Calculated properties

r2SCAN+rVV10 predicts that a single manganese adatom at an A-type step, with its square microfacet, on Pt(111) (remark: this method missed its lab check on barriers; the slab's magnetism may be an artefact) has a hopping barrier on the upper terrace of 0.162 eV, a hopping barrier along the step's foot of 0.548 eV, a barrier for descending the step by a hop, from its upper edge of 0.371 eV, a Ehrlich-Schwoebel barrier by a hop (descent saddle less terrace saddle) of 0.266 eV, a barrier for descending the step by exchange, from its upper edge of 0.483 eV and a Ehrlich-Schwoebel barrier by exchange (descent saddle less terrace saddle) of 0.378 eV.
r2SCAN+rVV10 gives a single iron adatom at an A-type step, with its square microfacet, on Cu(111) (remark: this method missed its lab check on barriers) a hopping barrier on the upper terrace of 0.070 eV, a hopping barrier along the step's foot of 0.277 eV, a barrier for descending the step by a hop, from its upper edge of 0.736 eV, a Ehrlich-Schwoebel barrier by a hop (descent saddle less terrace saddle) of 0.690 eV, a barrier for descending the step by exchange, from its upper edge of 0.367 eV and a Ehrlich-Schwoebel barrier by exchange (descent saddle less terrace saddle) of 0.322 eV.
RPBE gives a single Pt adatom at an A step (with a square microfacet) of Al(111) (remark: the same calculation in r2SCAN+rVV10 missed its lab check on barriers; the adatom is metastable, as it's lower once it enters or rearranges the surface; it may sink or react before it hops) a hopping barrier on the upper terrace of 0.122 eV and a hopping barrier along the step's foot of 0.648 eV.